crystal  symmetry  system  method  remark  result  observed
orthorhombic AuAgCo2Ca2Ge4  C222  -  PET-OMat-S (machine-learned potential)  not the ground state  VRH shear modulus G 30.11 GPa; aggregate Young's modulus Y (VRH) 79.73 GPa; ω_max(Γ) of the simulation cell 227.3 cm-1; energy of mixing ΔE_mix (reference states: CaCoAuGe2 and CaCoAgGe2, both in space group I-4m2) -0.263 meV per atom; polycrystalline Poisson's ratio ν (Hill average) 0.324; polycrystalline longitudinal elastic wave velocity vl 4.061 km s⁻¹  -
K2TiF6  Fm-3m  -  r2SCAN meta-GGA  -  optical absorption threshold at 10 per micron 5.797 eV; reflectance at 589 nm 4.654 %; index of refraction at 589 nm 1.550; 589 nm extinction coefficient 0.000; index of refraction at 193 nm 1.801; 193 nm extinction coefficient 1.383  K2TiF6 (P-3m1): refractive index = 1.475 (at 589 nm)
trigonal IrLaBa  P3m1  -  r2SCAN meta-GGA  -  basal-plane ρλ 30.89 10⁻¹⁶ Ω m²; c-axis resistivity scaling figure of merit (ρ0λ) 40.08 10⁻¹⁶ Ω m²  -
Si2Ge3C  Imm2  at 5 GPa  GGA-PBEsol  -  density of states N(E) averaged over approximately EF ± 0.2 eV 0.053 states/eV per atom  -